{"formula": "Hg4S2SeTe", "sg": "P3m1", "xc": "Stillinger-Weber (force field)", "modulus of rigidity (Hill average) [GPa]": 17.95, "Young's modulus (Voigt–Reuss–Hill average) [GPa]": 48.52, "elastic stiffness constant C11 [GPa]": 76.46, "elastic stiffness constant C12 [GPa]": 43.13, "elastic stiffness constant C13 [GPa]": 41.06, "elastic stiffness constant C33 [GPa]": 88.05}
{"formula": "PF3", "sg": "Ama2", "case": "at 8 GPa", "xc": "GW (G0W0@r2SCAN)", "computed bandgap energy [eV]": 9.6}
{"formula": "NaAg2YCl6", "sg": "R3", "xc": "optB88-vdW", "remark": "doubtful", "hole effective mass (harmonic mean over directions) [m_e]": 2.516}
{"formula": "Ir3Fe3Ni", "sg": "Cmcm", "xc": "r2SCAN meta-GGA", "remark": "doubtful", "magnetization M [μ_B/atom]": 0.0}